Computed values

AlCdSSb (space group R3m, #160), hydrogen in an interstitial position (H<sub>i</sub>) by r²SCAN+rVV10 with HSE06 band edges -> transition level above valence band (+1/-1) 0.58 eV, transition level below conduction band (+1/-1) 0.46 eV